At the r2SCAN meta-GGA level, InP(110) with a V₃Si overlayer shows an interfacial energy γ of 0.417 J/m^2. According to HSE06 with spin–orbit coupling, the ZnₓMg₁₋ₓS (x = 0.375)/ZnS₁₋ₓTeₓ (x = 0.3125) heterojunction on a (001) ZnS₀.₆₈₇₅Te₀.₃₁₂₅ substrate has a CBO (ZnS₀.₆₈₇₅Te₀.₃₁₂₅ − Zn₀.₃₇₅Mg₀.₆₂₅S) of -0.274 eV, a VBO (Zn₀.₃₇₅Mg₀.₆₂₅S − ZnS₀.₆₈₇₅Te₀.₃₁₂₅) of -1.59 eV, a calculated bandgap of Zn₀.₃₇₅Mg₀.₆₂₅S of 3.92 eV and a calculated bandgap of ZnS₀.₆₈₇₅Te₀.₃₁₂₅ of 2.06 eV.